the reaction Mo(N(CH3)2)4* → Mo(CH3NCH2)(N(CH3)2)3* + H* on Si-terminated tetragonal MoSi2(112) precovered with 15.7 Si per nm² (1.65 nm² cell) was studied in harmonic transition-state theory on optB88-vdW//rev-vdW-DF2 (remark: the same calculation in rev-vdW-DF2 missed its lab check on clean surfaces' barriers; the barrier may be too high, as the path starts above the reactants' lowest state; the layer rearranges into a lower form than its reference; the search may have missed a lower arrangement of the layer; the layer is metastable; may be too fast, as any rise to the separated fragments isn't counted), where its log10 γ at 300 °C, γ = reaction probability per gas-surface collision equals 0.0.

Within r2SCAN on r2SCAN+rVV10 geometries, the reaction Si-C + HF → Si-F + H-C of one molecule with one Si-C bond in organosilicate glass (SiCOH) with 25% of its bridges as Si-CH2-Si (Si32C16O48H32 model) (mean over 3 typical bonds) (remark: barely checked against measurements; the glass is a bond-switching model; probably about 0.2 eV too low, to judge by coupled cluster on molecules) is found to have a TS energy (relative to the isolated molecule and bare glass) of 1.64 eV and an activation energy E_a from the lowest-energy pre-reaction state at the bond of 2.05 eV.

An I atom (bonded to Si, and to Si of the surface) of intact adsorbed SiI4 on bare Si(100), with buckled dimers (p(2×2)) (coverage 0.85 per nm²) was studied in r2SCAN ΔSCF on r2SCAN+rVV10 geometries (remark: not checked against measurements; at best metastable, as a reacted form is lower), where its ΔBE(I 3d5/2) vs. I bonded to Si in SiI4(g) equals -0.83 eV, its I 3d5/2 initial-state shift vs. Si-bound I in SiI4(g) equals 1.34 eV and its final-state contribution to the I 3d5/2 core-level shift relative to I bonded to Si in gas-phase SiI4 equals -2.17 eV.

Within r2SCAN with semicore states, an O atom (bonded to 2 In and 1 Ga at 1.93 to 2.21 Å) in a-InGaZnO (In:Ga:Zn = 1:2:1) (defect-free, quenched sample 1) (remark: such values missed their lab check; a learned potential made the glass; the sign means little, as η is near 1) is found to have a ¹⁷O quadrupolar coupling constant C_Q of -3.30 MHz.

A Zr vacancy defect (Vac_Zr) in ordered Hf0.5Zr0.5O2 (space group Pc) (polar orthorhombic phase, Hf and Zr in alternate (001) planes, charge -3, spin 1/2, about C1 symmetry, nucleus: Hf with 7 O at 2.01 to 2.31 Å, 4.17 Å from the atom with the most spin) was studied in PBEsol on HSE06 geometries (remark: this charge is never the stable one; the isotropic part lacks core polarization), where its ¹⁷⁷Hf Fermi contact hyperfine interaction equals 16.6 MHz and its axial hyperfine constant b of hafnium-177 with A∥ = a + 2b equals 4.40 MHz.

Within r2SCAN+rVV10, a full inhibitor layer of bis(dimethylamino)dimethylsilane (bound by SiMe2(NMe2)2 + H* → SiC4H12N* + C2H7N) on amorphous SiO2 with 4.1×10¹⁴ OH/cm² (1.45 nm² cell, 2.1 molecules per nm²) (remark: one patch of a glass that a learned potential made; the slab has a lower form) is found to have an average Si-O distance in the surface bonds of 1.68 Å, a Bader charge of the largest adsorbed moiety of a molecule, averaged over the molecules of 0.88 e and a change in cell dipole moment relative to the uninhibited surface, positive with the positive end outward of 0.51 e Å.

Titanium–silicon divacancy in titanium disilicide (space group Cmcm) was studied in DFT-PBEsol (remark: the same calculation in r2SCAN missed its lab check on diffusion in compounds; a lower path may exist), where its migration energy along a equals 2.16 eV, its sum of defect formation energy and migration barrier along a, stoichiometric crystal at 300 °C equals 4.36 eV, its b-axis migration barrier equals 3.07 eV, its activation energy for diffusion along b (formation + migration), stoichiometric crystal at 300 °C equals 5.27 eV, its migration energy E_m (∥ c) equals 2.17 eV and its c-axis diffusion activation energy Q, E_f + E_m, stoichiometric composition at 300 °C equals 4.37 eV.

the (11-24)[1-100] symmetric tilt grain boundary in hcp Hf was studied in r2SCAN + Landauer transport (remark: this method missed its lab check; may include another fault beside the boundary; a lower structure may exist; may depend on the cell's size; the boundary is a wide layer), where its area-normalized resistance equals 3.49 fΩ m², its average electron reflection coefficient equals 66.0 % and its area-normalized Landauer conductance equals 0.1893 ×10¹⁵ S/m².